Computed values

1. FePt3 (space group P63/mmc), (10-11) surface, 9.7 Å film: HSE06 (remark: doubtful: it includes the strain energy of another functional's geometry) surface energy 2.04 J/m²
2. KBaSb (space group P63/mmc), (10-10) surface, 10.3 Å film: AM05 surface energy 0.84 J/m²
3. Ba₂Al (010) (space group C2/m), film thickness 9.1 Å: PET-MAD-S 1.6 (machine-learned potential) surface energy 0.31 J/m²
4. Fe₂PtPdNi₂ (110) (space group P4/mmm), film thickness 3.7 Å: GGA-PBEsol surface energy 2.31 J/m²
5. Y₃PdIn₂Al₃ (101̄0) (space group P6̄2m), film thickness 12.3 Å: vdW-DF3-opt2 (remark: doubtful: it includes the strain energy of another functional's geometry) surface energy 1.33 J/m²
6. Mg₃WO₆ (010) (space group P2₁/c), film thickness 10.6 Å: HSE06 surface energy 1.13 J/m²
7. CaCu₂S₂ (112̄0) (space group P3̄m1), film thickness 11.5 Å: HSE06 surface energy 0.61 J/m²
8. Y₂RhSi₂ (010) (space group C2/m), film thickness 6.3 Å: HSE06 (remark: doubtful: it includes the strain energy of another functional's geometry) surface energy 1.80 J/m²
9. Ti3AgTe6 (space group R-3), (11-20) surface, 13.1 Å film: N12 (remark: doubtful: it includes the strain energy of another functional's geometry) surface energy 0.34 J/m²
10. Ti₆CoSe₂ (101̄0) (space group P6̄2m), film thickness 5.9 Å: SevenNet-l3i5 (machine-learned potential) surface energy 0.82 J/m²
11. Ag₇Al (100) (space group I4/mmm), film thickness 8.1 Å: r²SCAN surface energy 1.05 J/m²
12. Nb₄AuAlC₂ (112̄0) (space group P6̄m2), film thickness 4.7 Å: r²SCAN surface energy 2.46 J/m²
13. HfNH (110) (space group F4̄3m), film thickness 7.0 Å: r²SCAN surface energy 1.59 J/m²
14. V₄CrCo (110) (space group P4/mmm), film thickness 4.1 Å: GGA-PBEsol surface energy 2.94 J/m²
15. Ga5N2P2As (space group Imm2), (100) surface, 5.5 Å film: HSE06 surface energy 0.95 J/m²
16. SrAg₃Ga (100) (space group I4mm), film thickness 9.4 Å: MS-B86bl (remark: doubtful: it includes the strain energy of another functional's geometry) surface energy 0.70 J/m²
17. Al₃B₂As₅ (112̄0) (space group R3m), film thickness 3.7 Å: HSE06 surface energy 0.47 J/m²
18. In4GaAs5 (space group R3m), (11-20) surface, 6.4 Å film: r²SCAN surface energy 0.61 J/m²
19. TaWC₂ (112̄0) (space group P6̄m2), film thickness 4.4 Å: GGA-PBEsol surface energy 3.55 J/m²
20. Co₅Cu (112̄0) (space group P6̄m2), film thickness 6.2 Å: MACE-MPA-0 (machine-learned potential) surface energy 2.39 J/m²
21. ordered In₀.₅Ga₀.₅O (101̄0) (space group R3̄m), film thickness 5.2 Å: LDA (remark: doubtful: it includes the strain energy of another functional's geometry) surface energy 1.64 J/m²
22. Y₆GaTe₅ (010) (space group C2/m), film thickness 19.2 Å: PET-OMat-S (machine-learned potential) surface energy 0.53 J/m²
23. Ta5WMo6 (space group Immm), (001) surface, 20.3 Å film: HSE06 (remark: doubtful: it includes the strain energy of another functional's geometry) surface energy 3.07 J/m²
24. InGa₂Sb₃ (110) (space group Cmc2₁), film thickness 13.0 Å: r²SCAN+rVV10 surface energy 0.55 J/m²
25. Pt2Ag (space group P-3m1), (10-10) surface, 11.9 Å film: EAM (force field) surface energy 2.03 J/m²
26. RbCaBrI2 (space group P21/m), (010) surface, 4.6 Å film: PBEsol+D3(BJ) (remark: doubtful: it includes the strain energy of another functional's geometry) surface energy 0.29 J/m²
27. Ba₅P₄ (001) (space group Cmce), film thickness 16.7 Å: HSE06 surface energy 0.40 J/m²
28. Au₂SnBi (100) (space group Pmmn), film thickness 6.6 Å: r²SCAN surface energy 0.63 J/m²
29. Rb2SrSnTe4 (space group I-42m), (001) surface, 19.9 Å film: SCAN+rVV10 (remark: doubtful: it includes the strain energy of another functional's geometry) surface energy 0.55 J/m²
30. K₂Na₂HgAs₂ (112̄0) (space group R3̄m), film thickness 10.6 Å: r²SCAN+D3(BJ)-ATM surface energy 0.36 J/m²
31. W₃Ag (010) (space group Immm), film thickness 6.6 Å: GGA-PBEsol surface energy 2.82 J/m²
32. CsAuF₆ (cesium hexafluoroaurate) (space group R3̄), (112̄0) face, film thickness 11.9 Å: r²SCAN+SOC (remark: doubtful: it includes the strain energy of another functional's geometry) surface energy 0.10 J/m²